formula; symmetry; method; net magnetization [Bohr magnetons per atom]
CsKMnH6; F-43m; PBEsol; 0.3